{"compound": "ScInS2", "system": "(11-20) film, about 7 Å thick (on the ordered crystal's own axes), with O for the outermost S", "method": "PBEsol", "electron affinity [eV]": 3.18}
{"compound": "PdAg4Zn5", "space_group": "P4/mmm", "system": "(101) surface, 6.0 Å film", "method": "HSE06", "work function [eV]": 4.01}